Crystal  Space group  System  Theory  Remark  Result
GaN:B (16.7 cat%), layered hexagonal structure with the layers fixed flat  -  epitaxial constraint: wurtzite-phase (0001), biaxial strain 0%, single quasirandom configuration, Ga40B8N48  r2SCAN+rVV10  not checked against measurements  lattice parameter a 3.070 Å; cell length c 5.341 Å
a-InGaZnO (In:Ga:Zn = 5:1:6) with one O atom replaced by Cl  -  averaged over sites, Fermi level at EC, chemical potentials from ½Cl2 and ½O2  DD-PBE0  a learned potential made the glass; not checked against measurements; the sites that gave a value needn't be typical; some sites trap no further electrons; some of its traps are shallow in r2SCAN, and may ionise in a larger cell  E_form, charge state -1 2.98 eV
clean Cu(111) surface  -  HfCl4 adsorbed on a full inhibitor layer of methanethiol (bound by MeSH → CH3S* + ½ H2; 6.1 per nm²), surface cell area 1.48 nm²  r2SCAN+rVV10  the inhibitors move aside, over an unknown barrier  shortest Hf–S distance between the molecule and an inhibitor (Hf in the molecule, S in the inhibitor) 2.70 Å; h(Hf) of the precursor above the uppermost heavy atom of the unperturbed layer 1.0 Å; Bader net charge of the adsorbate -0.22 e
wurtzite-type AlN  -  (0001) epitaxial film, biaxial strain of -2%, spatially uniform P reversal passing through hexagonal BN-like layers  GGA-PBEsol  -  switched charge density along c divided by two (Ps) 143.8 μC/cm2
gas-phase reaction ZnMe2(NHMe2) → ZnMe2 + HNMe2  -  -  a collision-limit estimate on PBE0-D3(BJ)  not checked against measurements  upper limit of log10 k∞ (k∞ in s⁻¹) at 200 °C 13.0
Al at the Σ9 (221)[1-10] symmetric tilt boundary in face-centred cubic Rh  -  occupying Rh lattice sites, 4.62 solutes per nm²  r2SCAN + Landauer transport  this method missed its lab check on pure metals' clean boundaries; may not be converged  excess specific resistance relative to the clean boundary 0.272 fΩ m²; Sharvin-corrected specific resistance 0.677 fΩ m²; mean electron reflectivity 60.4 %; G/A (Landauer) 0.8929 ×10¹⁵ S/m²
CuAu-I Ga0.5Al0.5As  -  Pt_{Ga} defect, alloy with an ordered atomic arrangement  r²SCAN  this charge state isn't settled  Q_Bader(Pt), q = +1 -0.29 e; Q_Bader(Pt), q = 0 -0.34 e; Q_Bader(Pt), q = -1 -0.36 e
SiBr4* → SiBr3* + Br* on the Si-terminated tetragonal WSi2(112) surface  -  -  harmonic transition-state theory on r2SCAN+rVV10//rev-vdW-DF2  the same calculation in rev-vdW-DF2 missed its lab check on barriers  log10(kf/s⁻¹) at 200 °C 8.5; log10(kf/s⁻¹) at 300 °C 9.4; log10(kf/s⁻¹) at 400 °C 10.0; log10 of the site-normalized backward rate constant in s⁻¹ at unit coverages, 300 °C -7.1; log10 of the reaction probability per gas-surface collision at 300 °C -2.9
fcc Cu(111) / bcc W(110) junction  -  bottom-up sequence, lattice matching 9:7 (surface cells), largest strain 1.3%, in-plane rotation of close-packed rows 7° per successive crystal  r²SCAN  an idealized interface  interlayer distance between the lower Cu and the upper W 2.24 Å; minimum Cu–W separation between the underlying Cu and the overlying W 2.61 Å
the gas-phase reaction SeMe(NEtMe) → SeMe + NEtMe  -  -  ωB97M-V//PBE0-D3(BJ)  not checked against measurements  bond dissociation enthalpy at 298 K 194.6 kJ/mol; reaction Gibbs free energy at 298 K and 1 bar 142 kJ/mol; reaction Gibbs free energy at 500 K and 1 bar 105 kJ/mol; reaction Gibbs free energy at 700 K and 1 bar 70 kJ/mol
vacant O site near the boundary between non-crystalline HfO2 and non-crystalline InGaZn4O7  -  site in the amorphous InGaZn4O7 film, 4.0 Å off interface 1, bonds to 1 indium and 3 zinc  HSE  one site in one model  net spin polarization N↑ − N↓ in charge state +1 1 Bohr magnetons; d(Zn–Zn), shortest across the vacancy in the +1 charge state 3.10 Å; largest Hirshfeld atomic magnetic moment, on In, in charge state +1 0.24 Bohr magnetons
4H-SiC(0001), with one H on each top Si atom, after replacing 6.1 H per nm² by F  -  removal of one surface atom as CF4(g), 0.98 nm² supercell  RPBE//r2SCAN+rVV10  not checked against measurements; an upper bound; on the hexagonally stacked one of this polytype's two terraces  removal energy at the easiest site found, with any ligands taken from the surface 14.28 eV
aqueous [Ce(C2H5NO2)(OH)(H2O)5]³⁺  -  distorted dodecahedral, singlet, ligand bound by 2 carboxyl O, protonated at amine N; ligand, in any protonation state: glycinate  B3LYP-D4/C-PCM with no outer waters  -  highest harmonic frequency 3823 1/cm
the reaction CHC* → C2* + H* on Ru(10-15)  -  -  harmonic transition-state theory on optB88-vdW//rev-vdW-DF2  the same calculation in rev-vdW-DF2 missed its lab check on barriers  log10(kf/s⁻¹) at 200 °C 5.8; log10(kf/s⁻¹) at 300 °C 7.1; log10(kf/s⁻¹) at 400 °C 8.1; log10 of the site-normalized backward rate constant in s⁻¹ at unit coverages, 300 °C 6.3
3C-SiC (F-43m) with Sb on 3.12% of the C sites (1.5×10²¹ cm⁻³)  -  periodic array of neutral dopants, at the undoped r2SCAN lattice, no spin-orbit coupling  r²SCAN  not checked against measurements  doping-induced shift of the lowest sublevel of the split valence band edge -0.477 eV; share of the valence-band-edge spectral weight in the lowest split level 43 %; energy shift upon doping of the second-lowest component of the split valence band maximum 0.402 eV; spectral weight of the second-lowest sublevel of the split valence band edge 54 %
aqueous complexation of [Sc(H2O)7]³⁺ with the dianion HPO4²⁻ yielding [Sc(HPO4)(H2O)5]⁺ plus 2 H2O  -  ligand, in any protonation state: phosphate  ωB97M-V/C-PCM//B3LYP-D4 with no outer waters  the same calculation in ωB97M-V/SMD missed its lab check  common logarithm of the equilibrium binding constant at 25 °C 37.6
C  Fd-3m  Sc on C's site  r2SCAN with HSE06 band edges  less sure for a partly filled d or f shell; a charge may not be stable; an unsure finite-size correction; the host's gap may be too narrow; this method missed its lab check  charge-state transition level (1+/2+) referenced to the VBM 0.03 eV; charge-state transition level (1+/2+) under the CBM 5.27 eV
isolated neutral Si–K diatomic system  -  spin-polarized (unrestricted), lowest state found  scalar-relativistic CCSD(T)  unlike r2SCAN's  net unpaired electron count at an internuclear distance of 0.15 Å 1
V (vanadium metal)  Im-3m  N–vacancy complex, N adjacent to 5 V  r²SCAN  run without spin, though r2SCAN would give the crystal moments; rough, from a coarse k-mesh  relaxation volume -0.8 Å^3
vacant O site near the boundary between non-crystalline La2O3 and non-crystalline HfO2  -  z = 3.5 Å into a-La2O3 (z = 0 at interface 2), bonding neighbors: 4 La  HSE  one site in one model  net spin polarization N↑ − N↓ in charge state +1 1 Bohr magnetons; d(La–La), shortest across the vacancy in the +1 charge state 3.85 Å; largest Hirshfeld atomic magnetic moment, on La, in charge state +1 0.28 Bohr magnetons
Ru atom occupying an Ti site in amorphous Ti47N33O20  -  site-averaged  PBEsol on r2SCAN geometries  not checked against measurements; a learned potential made the glass  substitutional defect formation energy (bulk Ru and bulk Ti reservoirs) 3.28 eV
amorphous In-Ga oxide (In:Ga = 2:1)  -  In atom (bonded to 6 O; 2.57 Å from the defect) at interstitial H (charge -1; as H on metal; nearest metals In at 1.8 Å, In at 2.2 Å, Ga at 2.3 Å, In at 2.6 Å and Ga at 3.5 Å)  LAK on r2SCAN geometries  such values missed their lab check, which had only other elements; a learned potential made the glass; usually not the lowest form at this charge  C_Q(¹¹⁵In) -317 MHz
AlSb (aluminium antimonide)  F-43m  1/2[1-10](111) slip, shuffle set, free-hole concentration of 2×10²⁰ cm⁻³  HSE06 on r2SCAN geometries  not checked against measurements  unstable stacking fault energy γ_usf with relaxation only normal to the slip plane 1008 mJ/m²
the reaction AlFI2* → AlFI* + I* on Al/Co-terminated CoAl(110)  -  -  harmonic transition-state theory on optB88-vdW//rev-vdW-DF2  the same calculation in rev-vdW-DF2 missed its lab check on barriers; an adsorbate has partly split  log10(kf/s⁻¹) at 200 °C 11.2; log10(kf/s⁻¹) at 300 °C 11.4; log10(kf/s⁻¹) at 400 °C 11.6
rutile TiO2 with 1 Y for Ti and 1 interstitial H in 16 formula units  -  lowest arrangement found, stress-free, space group P1, the ideal rutile cell's axes a ≤ b, single domain at 0 K and fixed strain  DFT-LDA  the same calculation in r2SCAN+rVV10 missed its lab check; the rutile cell can't hold a distortion that may lower it; the cell is polar, so this may be a frozen ferroelectric's response; undoped rutile TiO2 comes out much too soft  average static dielectric constant 186; static κ along the a axis 137; static permittivity εb 169; c-axis static κ 253
gaseous SnCl3(OEt)⁺  -  doublet, cation of: trichloro(ethoxo)tin  ωB97X-D3(BJ)  the ion is at best metastable  zero-point vibrational energy 1.969 eV
ion-pair production in the gas phase (e + Mo(CO)(N2) → CO⁺ + Mo(N2)⁻ + e)  -  -  B2GP-PLYP-D3(BJ)//ωB97X-D3(BJ)  not checked against measurements; a ground state's spin is unsure  thermochemical threshold at 0 K 14.72 eV
the reaction C2H6* → 2 CH3* on Al-terminated RuAl(100)  -  -  harmonic transition-state theory on r2SCAN+rVV10//rev-vdW-DF2  the same calculation in rev-vdW-DF2 missed its lab check on barriers  log10(kf/s⁻¹) at 200 °C -12.7; log10(kf/s⁻¹) at 300 °C -8.2; log10(kf/s⁻¹) at 400 °C -5.0; log10 of the site-normalized backward rate constant in s⁻¹ at unit coverages, 300 °C -10.1; log10 of the reaction probability per gas-surface collision at 300 °C -20.2
amorphous InGaZnO4 (cooled at 270 K/ps)  -  O atom (neighbours Ga at 1.87 Å (which has 4 O), Ga at 1.94 Å (5 O), Zn at 1.99 Å (6 O), Ga at 2.17 Å (4 O); 2.43 Å from the defect) at interstitial H (charge -1; as H on metal; nearest metals Ga at 1.6 Å, Ga at 2.2 Å, In at 2.2 Å, Ga at 2.8 Å and Zn at 3.0 Å)  r²SCAN  not checked against measurements; a learned potential made the glass; usually not the lowest form at this charge; without the cell's charged background, about 0.2 eV higher per unit of positive charge; with the core hole its sign may differ  initial-state O 1s core-level binding energy shift relative to the O average in the defect-free film -0.08 eV; O 1s binding energy shift without final-state effects, relative to the same atom in the absence of the defect -0.76 eV
single Ru adatom on the W(110) surface alloy with 25 at.% Sb in the outermost layer  -  -  transition-state theory on PBEsol with r2SCAN+rVV10's prefactor  not checked against measurements; the adatom is metastable, as it's lower once it enters or rearranges the surface; the adatom is partly embedded, or the surface buckles under it; the added element's arrangement is assumed  hopping rate per path in the easiest direction at 25 °C 3.9e-10 s⁻¹; hopping rate per path in the easiest direction at 100 °C 9.2e-06 s⁻¹; hopping rate per path in the easiest direction at 250 °C 0.88 s⁻¹; hopping rate per path in the easiest direction at 400 °C 510 s⁻¹
Zr5Si4  P41212  -  r2SCAN+rVV10//rev-vdW-DF2  -  enthalpy of formation at 298 K (harmonic approximation) -0.981 eV per atom
aqueous cleavage of the Sn-O bond of Sn(CH3)(OH)2-OSn(OH)2CH3 (a cluster model of a tin-oxo resist) by oxalic acid  -  3 extra explicit H2O, [etchant] = 1 M, incoming ligand coordinates to the metal first  ωB97M-V/SMD//B3LYP-D4  this method missed its lab check; the metal has fewer neighbors than in many solids, so may react far more easily than its film; the metal may hold too few waters; ωB97M-V's barriers on metals are below measured ones; forms with a further bridge, which can be much lower, were left out  Gibbs free energy barrier at 25 °C (largest rise from the reactants or any preceding minimum) 32.2 kJ/mol; log₁₀(k_TST/s⁻¹) per bond (25 °C, [etchant] = 1 M) 7.2